Formula, Symmetry, Case, Theory, Remark, Result
amorphous In-Ga-Zn oxide (In:Ga:Zn = 3:1:1), -, "In atom (bonded to 5 O at 2.00 to 2.25 Å), defect-free, quenched sample 7", LAK on r2SCAN geometries, "such values missed their lab check, which had only other elements; a learned potential made the glass", C_Q (e²qQ/h) of ¹¹⁵In -236 MHz
oxygen vacancy with 2 incorporated hydrogen atoms near the interface of monoclinic HfO2(001) on amorphous SiO2, -, "interface 1, 5.9 Å deep in the monoclinic HfO2", DFT-HSE06, one site in one model; its depth differs with its charge, "M_tot (spin) for charge state +1 1 Bohr magnetons; peak single-atom spin from Hirshfeld population analysis, on Hf, in the +1 charge state 0.39 Bohr magnetons"
initially clean Pd(111) after adsorption of 7.6 F atoms per nm², -, "reaction F(g) → F(surface), cell area 0.79 nm²", rev-vdW-DF2//r2SCAN+rVV10, "r2SCAN+rVV10 missed its lab check; a rebuilt layer, which a real surface needn't reach; its electronic state is in doubt; r2SCAN+rVV10's magnetism here may be an artefact", mean energy of reaction for building up this coverage from zero -3.24 eV
gas-phase reaction Cu(acac)2 + SiHCl3 → Cu(SiCl3)(acac) + Hacac, -, "Hacac: acetylacetone (enol), acac: acetylacetonate", transition-state theory with Eckart tunneling on r2SCAN-D4//ωB97X-D3(BJ), not checked against measurements, base-10 logarithm of the limiting high-pressure rate constant k∞ in cm³ molecule⁻¹ s⁻¹ at 100 °C -29.4; base-10 logarithm of the limiting high-pressure rate constant k∞ in cm³ molecule⁻¹ s⁻¹ at 200 °C -26.3; base-10 logarithm of the limiting high-pressure rate constant k∞ in cm³ molecule⁻¹ s⁻¹ at 300 °C -24.3; base-10 logarithm of the limiting high-pressure rate constant k∞ in cm³ molecule⁻¹ s⁻¹ at 400 °C -22.9
cubic boron arsenide, -, "As-site vacancy, total magnetic moment 0 μB for q = +1 and 1 μB for q = 0", DD-r2SCAN, the same atoms are lower as another defect; such values missed their lab check, "structural relaxation energy of the q = +1 state from the atomic positions of the q = 0 state 0.06 eV; Huang–Rhys factor on the q = +1 potential energy surface, starting from the q = 0 structure 2.1; effective harmonic phonon energy of the q = +1 potential energy curve in the +1/0 configuration coordinate diagram 29 meV; structural relaxation energy of the q = 0 state from the atomic positions of the q = +1 state 0.06 eV; Huang–Rhys factor on the q = 0 potential energy surface, starting from the q = +1 structure 2.1; effective harmonic phonon energy of the q = 0 potential energy curve in the +1/0 configuration coordinate diagram 29 meV"
an interstitial O2 molecule in amorphous Ga-Zn oxide (Ga:Zn = 2:1), -, mean over sites beside voids, DFT-r2SCAN, a learned potential made the glass; not checked against measurements; it may sooner change its charge at most sites; a lower hop is often missed; one hop doesn't show how mobile it is, lowest activation barrier ΔE‡ for single-step O2 migration (charge 0) 1.44 eV
adsorbed MoF5 reacting with adsorbed H to give adsorbed MoF4 plus adsorbed HF on the Si-terminated (110) surface of Mo3Si precovered with 14.8 H per nm², -, A = 1.35 nm², r2SCAN+rVV10//rev-vdW-DF2, "the same calculation in rev-vdW-DF2 missed its lab check on clean surfaces' barriers; the layer rearranges into a higher form than its reference, and a lower one may exist; it may split as it lands; only an estimate, as no saddle converged", activation barrier with respect to the separately adsorbed reactants 2.12 eV
Si adatom on θ-TaN(0001) with 1 ML NH at the next N sites, -, -, transition-state theory on RPBE, "the same calculation in r2SCAN+rVV10 missed its lab check on barriers; an idealized termination; the prefactor is assumed, and may be tenfold off", "surface-diffusion hop rate per path, lowest-barrier direction, 25 °C 32 s⁻¹; surface-diffusion hop rate per path, lowest-barrier direction, 100 °C 7400 s⁻¹; surface-diffusion hop rate per path, lowest-barrier direction, 250 °C 4e+06 s⁻¹; surface-diffusion hop rate per path, lowest-barrier direction, 400 °C 1.4e+08 s⁻¹"
SiO2 on Si(001), -, O atom (bonded to 2 Si at 1.63 Å with an angle of 128°; 1.5 Å from the defect's centre; 1.8 Å into the amorphous SiO2 from the interface) at a regular Si-Si bond with added 2 F (charge 0; 1.1 Å into the amorphous SiO2 from the interface) in a stack, PBEsol ΔSCF on HSE06 geometries, atoms' shifts narrowly missed their lab check; one small model of the interface; atoms move off their sites, O 1s XPS peak shift toward higher binding energy from the average position inside the amorphous SiO2 before the defect is introduced -0.30 eV; ΔE_init(O 1s) relative to the mean binding energy inside defect-free a-SiO2 0.03 eV; screening contribution to the O 1s binding-energy shift with respect to the average inside the a-SiO2 without the defect -0.33 eV
aqueous Si-O scission with HF2⁻ as the etching species (Si(OH)3-OSi(OH)F2 cluster for SiO2), -, "1 M etchant, 3 more waters treated explicitly, associative channel", LC-ωPBE-D3(BJ)/SMD//B3LYP-D4, this method missed its lab check, base-10 logarithm of the per-bond Eyring rate in s⁻¹ at 25 °C and an etchant concentration of 1 mol L⁻¹ 5.2
silicon (Si), -, "Al on a lattice site next to the Ni interstitial, charge -1, atom: Ni with 5 Si at 2.28 to 2.37 Å and 1 Al at 2.39 Å, part of the defect", HSE06 ΔSCF on r2SCAN geometries, "such values missed their lab check, which had only other elements; one k-point can split like atoms by about 0.3 eV", ΔEB(Ni 2p) relative to Ni_i (q = 0) -0.53 eV
monoclinic zirconia, P21/c, "O-site C, 3-fold O site, q = -2, 1e20 cm⁻³ defects, no phonon-carrier scattering, isotropic average", r2SCAN + T-matrix and Boltzmann transport, this method missed its lab check on dopants that give free carriers; the defect's scattering is probably a little low; the host's anharmonic force constants fit less well than usual, reduction in lattice thermal conductivity at room temperature 12 %; additional thermal resistivity at room temperature 12 m K/kW
tellurium-doped P6₃mc InN with 1.39% substitution on the nitrogen sublattice (4.5×10²⁰ dopant atoms/cm³), -, "periodic neutral impurities, r2SCAN lattice of the undoped host, spin-orbit coupling neglected", LAK on r2SCAN geometries, not checked against measurements, electron Fermi energy (EF − Ec) from the unperturbed host band structure at the same carrier concentration 1.178 eV; Fermi-level DOS of the undoped crystal in the rigid-band approximation (RBA) at the same electron density n 1e+21 per eV per cm³
PtSi(011) slab with one Rh atom substituted at the Pt site 1.0 Å below its Si-terminated surface, -, lattice constants ordered b < a < c, BEEF-vdW on rescaled rev-vdW-DF2 geometries, the same calculation in rev-vdW-DF2 missed its lab check on pure metals, "formation energy of substitutional Rh on the Pt site (referenced to the elemental solids) -0.30 eV; impurity segregation energy, E(this site) − E(same site type 4.0 Å deep) 0.26 eV"
gas-phase reaction Ru(C2H5)Cp(CO)2 + Si(NH2)4 → Ru(C2H5)(NH2)(CO)2 + Si(NH2)3(cyclo[CHCHCHCHCH]), -, second reactant: a molecular model of an amino group; surface modeled: silicon nitride, ωB97X-D3(BJ), -, 298 K reaction entropy at 1 bar 42.8 J/(mol K); ZPE correction to ΔH_rxn -7.7 kJ/mol
gaseous BMe2(NiPr2), -, name: (diisopropylamino)dimethylborane, binary-encounter-Bethe (BEB) theory on G0W0 levels//ωB97X-D3(BJ), this method missed its lab check, maximum total electron-impact ionization cross section 28.6 Å²